compound	space group	method	net magnetic moment [μB/atom]
Nb4CsO6	P4/mmm	DFT (r2SCAN)	0.00